Computed values

At the r2SCAN level, interstitial O in amorphous Ga-Zn oxide (Ga:Zn = 2:1) (charge -1, with O bonded to Zn at 1.96 Å, Ga at 1.97 Å, Zn at 2.03 Å) (remark: a learned potential made the glass) shows a Bader charge on that O atom of -0.97 e. According to r2SCAN, interstitial O in amorphous Ga-Zn oxide (Ga:Zn = 1:5) (charge -1, with O bonded to Zn at 1.99 Å, Zn at 2.01 Å, Zn at 2.08 Å) (remark: a learned potential made the glass) has a Bader charge on that O atom of -1.07 e. At the r2SCAN level, interstitial O in amorphous Ga-Zn oxide (Ga:Zn = 1:1) (charge -1, with O bonded to Zn at 1.98 Å, Ga at 2.01 Å, Zn at 2.06 Å, Zn at 2.19 Å) (remark: a learned potential made the glass; a lower form of another sort isn't counted) shows a Bader charge on that O atom of -1.13 e. At the r2SCAN level, O_i in amorphous In₂O₃ (charge -1, with O bonded to In at 2.20 Å, In at 2.28 Å, In at 2.30 Å, In at 2.40 Å) (remark: a learned potential made the glass; a lower form of another sort isn't counted) shows a Bader charge on that O atom of -1.04 e.